formula  symmetry  case  functional  result
orthorhombic BaAg2  Cmmm, No. 65  In substituting for Ag, 1 in 16  DFT-PBEsol  lattice constant a 4.813 Å; lattice constant b 8.331 Å; lattice constant c 4.271 Å; mean distance from the doped site to its 3 nearest neighbours 2.772 Å; change in volume per atom 0.731 %
hexagonal CrSi2  -  Ir substituting for Si, 1 in 18  DFT-r2SCAN  lattice constant a 4.421 Å; lattice constant c 6.283 Å; mean distance from the doped site to its 10 nearest neighbours 2.539 Å; change in volume per atom 2.013 %
tetragonal SrGa6  P4/mmm, No. 123  Hg substituting for Ga (3-fold site), 1 in 24  DFT-r2SCAN  lattice constant a 4.358 Å; lattice constant c 7.804 Å; mean distance from the doped site to its 3 nearest neighbours 2.619 Å; change in volume per atom 1.434 %
tetragonal AgCu4  I4/mmm, No. 139  Au substituting for Cu (next to 12 Cu), 1 in 20  DFT-r2SCAN  lattice constant a 2.683 Å; lattice constant c 17.95 Å; mean distance from the doped site to its 12 nearest neighbours 2.637 Å; change in volume per atom 2.070 %
Sr3GeO  Imma  -  DFT-PBEsol  lattice constant a 7.074 Å; lattice constant b 10.02 Å; lattice constant c 7.110 Å; density 4.632 g/cm³; mean distance to the nearest neighbour 2.655 Å; mean distance from Ge to its 12 nearest neighbours 3.554 Å
orthorhombic Mg3Al13  Amm2, No. 38  Cd substituting for Mg (next to 10 Al and 2 Mg), 1 in 6  DFT-r2SCAN  lattice constant a 8.158 Å; lattice constant b 8.173 Å; lattice constant c 8.158 Å; mean distance from the doped site to its 12 nearest neighbours 2.917 Å; change in volume per atom 0.152 %
BaMn2Al9  P6/mmm  Sn substituting for Al (2-fold site), 5.56% Sn  DFT-PBEsol  lattice constant a 8.133 Å; lattice constant c 3.883 Å; mean distance from the doped site to its 2 nearest neighbours 2.415 Å; change in volume per atom 1.971 %
tetragonal ZnGaAlS4  I-4, No. 82  Au substituting for Zn, 1 in 5  DFT-HSE06  lattice constant a 5.404 Å; lattice constant c 10.28 Å; mean distance from the doped site to its 4 nearest neighbours 2.449 Å; change in volume per atom 1.201 %